First-principles data

Q: What does PBEsol give for CoRu (space group Cm) (under uniaxial strain of -1.5% in the [001] direction)?
A: The N(E) within ~0.2 eV of E_F is 1.275 states/eV per atom, the spin polarization P close to the Fermi level is 0.80 %, the max. atomic spin moment m_s is 0.603 Bohr magnetons, the total energy per atom referenced to zero strain is 4.225 meV atom⁻¹ and the σ (uniaxial, tension positive) is -7.540 GPa.

Task: estimate the PBEsol result for fluorite-type Ga2Pt (space group Fm-3m).
Answer: N(E) within ~0.2 eV of E_F 0.382 states/eV per atom, mean magnitude of the group velocity on the Fermi surface 10.58 10⁵ m/s, arithmetic mean of the Voigt and Reuss shear moduli 22.42 GPa, Young's modulus (Voigt–Reuss–Hill average) 63.60 GPa, C11 151.2 GPa and C12 120.1 GPa

Q: What does r2SCAN+rVV10 give for C2HgPbTi4 (space group P-6m2) (biaxially strained by -0.5% in the (11-20) plane)?
A: The N(E) within ~0.2 eV of E_F is 0.350 states/eV per atom.

Q: What does PBE+D3 give for Ag2CuPb (space group Pmn2_1) (with the lattice vectors of Ag2CuSn)?
A: The N(E) within ~0.2 eV of E_F is 0.263 states/eV per atom.

Task: estimate the optB88-vdW result for LaOs3Pb2 (space group P6/mmm) (external pressure of 3 GPa).
Answer: N(E) within ~0.2 eV of E_F 1.284 states/eV per atom

Task: estimate the r2SCAN+SOC result for YAsSe2Te2 (space group P-6m2) (on the lattice of YTaSe2Te2).
Answer: N(E) within ~0.2 eV of E_F 0.708 states/eV per atom

Q: What does PBEsol give for NiPdSi2 (space group P21/m)?
A: The N(E) within ~0.2 eV of E_F is 0.324 states/eV per atom.

Q: What does rev-vdW-DF2 give for NbNI (space group P-6m2)?
A: The N(E) within ~0.2 eV of E_F is 0.695 states/eV per atom.

Q: What does PBEsol give for α′-CoFe (remark: doubtful)?
A: The N(E) within ~0.2 eV of E_F is 0.761 states/eV per atom and the spin polarization P close to the Fermi level is -58.29 %.

Task: estimate the PBEsol result for AlMg (space group R-3m) (with the lattice vectors of InAl) (remark: doubtful: the k-mesh, or the interpolation on it, may be too coarse).
Answer: N(E) within ~0.2 eV of E_F 0.426 states/eV per atom and mean magnitude of the group velocity on the Fermi surface 11.74 10⁵ m/s

Task: estimate the WC result for C3GeSi3Sn (space group Pm) (biaxially strained by -1.6% in the (010) plane).
Answer: N(E) within ~0.2 eV of E_F 0.061 states/eV per atom

Task: estimate the LDA result for Al8EuSc (space group C2/m) (under uniaxial strain of -0.75% in the [010] direction).
Answer: N(E) within ~0.2 eV of E_F 0.530 states/eV per atom, spin polarization P close to the Fermi level 15.20 %, max. atomic spin moment m_s 6.514 Bohr magnetons, total energy per atom referenced to zero strain 0.165 meV atom⁻¹ and σ (uniaxial, tension positive) -0.359 GPa

Q: What does PBE+D4 give for Ba3Cs2Sr3 (space group R3m) (under uniaxial strain of -2% in the [0001] direction)?
A: The N(E) within ~0.2 eV of E_F is 1.653 states/eV per atom.

Q: What does PBEsol give for C4Mo3Si (space group P-43m)?
A: The N(E) within ~0.2 eV of E_F is 0.663 states/eV per atom.

Task: estimate the r2SCAN result for Cu2NiZn (space group P4/mmm) (+3% axial strain along [001] at fixed cross-section).
Answer: N(E) within ~0.2 eV of E_F 0.283 states/eV per atom, total energy per atom referenced to zero strain 6.934 meV atom⁻¹ and σ (uniaxial, tension positive) 6.212 GPa

Q: What does r2SCAN give for C3HfTa2 (space group P-3m1)?
A: The N(E) within ~0.2 eV of E_F is 0.247 states/eV per atom.

Q: What does r2SCAN give for PbGe (space group F-43m) (+2.25% biaxial strain in the (110) plane)?
A: The N(E) within ~0.2 eV of E_F is 0.170 states/eV per atom, the mean magnitude of the group velocity on the Fermi surface is 7.389 10⁵ m/s, the total energy per atom referenced to zero strain is 8.265 meV atom⁻¹ and the mean in-plane stress (negative in compression) is 1.826 GPa.

Task: estimate the PBEsol result for C15 CaNi2 (space group Fd-3m).
Answer: N(E) within ~0.2 eV of E_F 0.875 states/eV per atom

Q: What does PBE+D3(BJ) give for PdSeTe (space group P3m1) (biaxially strained by -1.5% in the (0001) plane)?
A: The N(E) within ~0.2 eV of E_F is 0.469 states/eV per atom, the total energy per atom referenced to zero strain is 3.788 meV atom⁻¹ and the mean in-plane stress (negative in compression) is -1.890 GPa.

Task: estimate the PBEsol result for BaO3Ta (space group Pm-3m).
Answer: N(E) within ~0.2 eV of E_F 0.226 states/eV per atom

Q: What does PBE give for NiPt3Si4 (space group Pm) (biaxially strained by +1% in the (010) plane)?
A: The N(E) within ~0.2 eV of E_F is 0.291 states/eV per atom, the total energy per atom referenced to zero strain is 2.097 meV atom⁻¹ and the mean in-plane stress (negative in compression) is 2.119 GPa.

Task: estimate the PBEsol result for Pd3Pt2NiSi3 (space group Pm).
Answer: N(E) within ~0.2 eV of E_F 0.212 states/eV per atom

Task: estimate the LDA result for C15 HfW2 (space group Fd-3m).
Answer: N(E) within ~0.2 eV of E_F 0.456 states/eV per atom

Q: What does r2SCAN give for AlBSb2 (space group C2/m)?
A: The N(E) within ~0.2 eV of E_F is 0.091 states/eV per atom.